Q: What does r2SCAN+rVV10 give for the 180° domain wall on (010) in polar orthorhombic (Pca21) ZrO2 (with the tetragonal pattern kept and the polar layers shifted by half a cell, strained across the polar axis by +1.5% along a and 0% along b) (remark: not checked against measurements)?
A: The domain wall energy is 269.7 mJ/m², the areal energy barrier for the whole domain wall to move by one step, oxygen not leaving its cation tetrahedron is 58.3 mJ/m², the critical field for rigid domain-wall motion at 0 K with oxygen remaining in its cation tetrahedron is 2.7 MV/cm, the polarisation change across the wall, with oxygen remaining in its cation tetrahedron is 101.4 μC/cm2 and the dilation across the domain wall is 9 pm.

Q: What does PBEsol give for the 180° domain wall on (010) in polar orthorhombic (Pca21) HfO2 (half-unit-cell shift of the polar layers, tetragonal pattern preserved, -1% biaxial strain transverse to the polar axis) (remark: not checked against measurements)?
A: The domain wall energy is 396.2 mJ/m², the areal energy barrier for the whole domain wall to move by one step, oxygen not leaving its cation tetrahedron is 126.3 mJ/m² and the polarisation change across the wall, with oxygen remaining in its cation tetrahedron is 114.8 μC/cm2.

Task: estimate the HSE06 on r2SCAN+rVV10 geometries result for the 90° H-T (head-to-tail) DW with wall plane (011) in Hf0.5Zr0.5O2 (Pca2_1, No. 29) (a twin that exchanges b and c, by the operation (-a,c,b), cations ordered in planes that alternate along a) (remark: not checked against measurements).
Answer: domain wall energy 534.1 mJ/m² and areal energy barrier for the whole domain wall to move by one step, oxygen not leaving its cation tetrahedron 120.0 mJ/m²